We ran PET-OMAD-S (machine-learned potential) on Sc4AsTe3 in Cmmm, no. 65 and found that its lowest optical phonon at the zone centre (negative if imaginary) is 57.51 cm⁻¹.
We ran PET-OMAD-S (machine-learned potential) on SrMoCO2 in P4/mmm and found that its lowest optical phonon at the zone centre (negative if imaginary) is -376.5 cm⁻¹.